Q: What does r2SCAN+rVV10 give for InScBa2Te5 in Cmc21?
A: The mean Bader charge (Ba) is 1.41 e, the mean Bader charge (Sc) is 1.71 e, the mean Bader charge (In) is 0.79 e and the mean Bader charge (Te) is -1.07 e.

Q: What does r2SCAN give for CoSc6P2 in P-62m?
A: The mean Bader charge (Sc) is 1.29 e, the mean Bader charge (Co) is -3.28 e and the mean Bader charge (P) is -2.23 e.

Task: estimate the r2SCAN result for Sr2Rh3O8 in C2/m.
Answer: mean Bader charge (Sr) 1.65 e, mean Bader charge (Rh) 1.59 e and mean Bader charge (O) -1.01 e

Q: What does r2SCAN give for Mg3La2Sr in P4/mmm?
A: The mean Bader charge (Sr) is 1.14 e, the mean Bader charge (La) is 0.65 e and the mean Bader charge (Mg) is -0.81 e.

Task: estimate the r2SCAN result for Al2Au3Sc in P63/mmc.
Answer: mean Bader charge (Sc) 1.68 e, mean Bader charge (Au) -1.71 e and mean Bader charge (Al) 1.73 e

Q: What does r2SCAN give for Au4Ag3Pd2 in C2/m?
A: The mean Bader charge (Pd) is -0.02 e, the mean Bader charge (Ag) is 0.23 e and the mean Bader charge (Au) is -0.17 e.

Task: estimate the r2SCAN result for Mn2Ir5GeB2 in P4/mbm.
Answer: mean Bader charge (Mn) 1.08 e, mean Bader charge (Ir) -0.62 e, mean Bader charge (Ge) 0.60 e and mean Bader charge (B) 0.17 e

Q: What does r2SCAN give for Sn2AgCoSc2 in P3m1?
A: The mean Bader charge (Sc) is 1.53 e, the mean Bader charge (Co) is -0.62 e, the mean Bader charge (Ag) is -0.90 e and the mean Bader charge (Sn) is -0.77 e.